DFT results

At the PET-OMAD-S (machine-learned potential) level, tetragonal Pd$_6$InSb (space group P4/mmm, no. 123) shows a bulk elastic modulus of 166 GPa.
At the DFT (PBEsol) level, cubic UAuCu$_4$ (space group F$\bar{4}$3m, no. 216) shows an a-axis lattice constant of 7.019 Å, a D$_{calc}$ of 13.24 g/cm^3, an average distance from each atom to its closest neighbor of 2.613 Å, a minimum first-shell distance around U of 2.912 Å and a longest U–X distance (X = first-shell neighbor) of 3.039 Å. In the lab, it shows a = 7.079 Å (AuBe5 type, annealed 8 days at 727 C, X-ray diffraction).